Simulation summary

r2SCAN predicts that Ag₂Au₂InSb (P4̄m2, #115) has a density of electronic states g(E) within roughly 0.2 eV on either side of the Fermi level of 0.314 states/eV per atom, a Drude plasma energy ħω_p averaged over directions of 5.576 eV, an ab-plane unscreened plasma frequency of 5.804 eV, an intraband plasma energy for polarisation parallel to the c axis of 5.090 eV, a mean ρ_0 × λ over crystal directions of 15.79 10⁻¹⁶ Ω m² and an in-plane ρλ product of 14.47 10⁻¹⁶ Ω m².